First-principles data

tetragonal HfCoPt2 (I4/mmm, #139) / PBEsol / minimum optical phonon frequency ω_min at the Γ point (imaginary modes negative) 108.1 cm⁻¹